1. tetragonal Mo₅Si₃, point defect Ge_Si (next to 8 Mo and 2 Si), 1 in 18: DFT (r2SCAN) substitutional energy 0.99 eV
2. TiAl (P3m1, trigonal), point defect Hf_Ti (site 1 of 5), 1 in 20: r2SCAN-L near-Fermi-level density of states (DOS, window half-width ≈ 0.4 eV) 0.866 states/eV per atom